Simulation summary

GGA-PBEsol predicts that a (100)-oriented surface of NiAgCu2 (I4/mmm, tetragonal) (film 7.5 angstroms in thickness) has a surface energy per unit area of 1.71 J m-2.
r²SCAN+SOC gives the (110) surface of Cs2GeBr6 (Fm-3m) (7.5 Å film) (remark: doubtful: it includes the strain energy of another functional's geometry) a surface energy per unit area of 0.11 J m-2.
DFT-LDA gives a (100)-oriented surface of KNi2Sb2P2 (Immm, orthorhombic) (film 15.7 angstroms in thickness) (remark: doubtful: it includes the strain energy of another functional's geometry) a surface energy per unit area of 0.96 J m-2.
HSEsol predicts that a (001)-oriented surface of Y3Te2S2 (C2/m, monoclinic) (film 7.2 angstroms in thickness) (remark: doubtful: it includes the strain energy of another functional's geometry) has a surface energy per unit area of 0.44 J m-2.
r²SCAN predicts that a (0001)-oriented surface of NbCo3 (R-3m, rhombohedral) (film 14.4 angstroms in thickness) (remark: doubtful) has a surface energy per unit area of 2.08 J m-2.
DFT-LDA predicts that the (11-20) surface of In3AlO6 (P-6m2) (6.8 Å film) (remark: doubtful: it includes the strain energy of another functional's geometry) has a surface energy per unit area of 1.35 J m-2.
GGA-PBEsol predicts that a (10-10)-oriented surface of Cs2InBiI6 (R-3, rhombohedral) (film 5.1 angstroms in thickness) has a surface energy per unit area of 0.14 J m-2.
r²SCAN predicts that a (110)-oriented surface of ZrTi3V2C6 (C2/m, monoclinic) (film 8.7 angstroms in thickness) has a surface energy per unit area of 2.52 J m-2.
Stillinger-Weber (force field) predicts that a (11-20)-oriented surface of Cd2ZnSe3 (P3m1, trigonal) (film 10.5 angstroms in thickness) has a surface energy per unit area of 0.80 J m-2.
MACE-MPA-0 (machine-learned potential) gives a (110)-oriented surface of Sc5Co4Sn (P4/mmm, tetragonal) (film 4.3 angstroms in thickness) a surface energy per unit area of 1.14 J m-2.
HSE predicts that a (110)-oriented surface of Sc5ZrRh4 (P4/mmm, tetragonal) (film 4.5 angstroms in thickness) (remark: doubtful: it includes the strain energy of another functional's geometry) has a surface energy per unit area of 1.50 J m-2.
optB88-vdW predicts that a (10-10)-oriented surface of Sc2HfZn6 (P6/mmm, hexagonal) (film 19.3 angstroms in thickness) (remark: doubtful: it includes the strain energy of another functional's geometry) has a surface energy per unit area of 1.57 J m-2.
r²SCAN predicts that the (100) surface of Ta10W (C2/m) (5.8 Å film) has a surface energy per unit area of 3.01 J m-2.
HISS gives a (101)-oriented surface of Ti5AlPb2 (I4/mcm, tetragonal) (film 4.6 angstroms in thickness) (remark: doubtful: it includes the strain energy of another functional's geometry) a surface energy per unit area of 1.57 J m-2.
r²SCAN gives a (100)-oriented surface of VCu3O6 (Cmc2_1, orthorhombic) (film 7.9 angstroms in thickness) a surface energy per unit area of 0.52 J m-2.
HSEsol predicts that a (110)-oriented surface of Y2ZrAs3 (I4/mmm, tetragonal) (film 11.3 angstroms in thickness) (remark: doubtful: it includes the strain energy of another functional's geometry) has a surface energy per unit area of 0.73 J m-2.
SG4 gives a (0001)-oriented surface of Sc2Ni6Si (P-3m1, trigonal) (film 5.3 angstroms in thickness) (remark: doubtful: it includes the strain energy of another functional's geometry) a surface energy per unit area of 1.85 J m-2.
DFT-LDA gives a (100)-oriented surface of Sr5O4 (I4/m, tetragonal) (film 8.2 angstroms in thickness) (remark: doubtful: it includes the strain energy of another functional's geometry) a surface energy per unit area of 0.70 J m-2.
PET-OMat-S (machine-learned potential) gives a (001)-oriented surface of CoSe2 (Fd-3m, cubic) (film 7.2 angstroms in thickness) a surface energy per unit area of 0.39 J m-2.
optB86b-vdW gives a (001)-oriented surface of YS2 (P2_1/c, monoclinic) (film 3.9 angstroms in thickness) (remark: doubtful: it includes the strain energy of another functional's geometry) a surface energy per unit area of 0.66 J m-2.
SOGGA gives a (100)-oriented surface of Mg2InBi (Pmmn, orthorhombic) (film 10.5 angstroms in thickness) a surface energy per unit area of 0.45 J m-2.
GGA-PBEsol gives a (11-20)-oriented surface of Y4N3 (R-3m, rhombohedral) (film 8.6 angstroms in thickness) a surface energy per unit area of 1.91 J m-2.
r²SCAN+D3(BJ) gives the (110) surface of LaCuO3 (Pbcm) (7.6 Å film) a surface energy per unit area of 1.31 J m-2.
SCAN+rVV10 predicts that a (100)-oriented surface of HfZrSn2S8 (I-4m2, tetragonal) (film 12.5 angstroms in thickness) (remark: doubtful: it includes the strain energy of another functional's geometry) has a surface energy per unit area of 0.43 J m-2.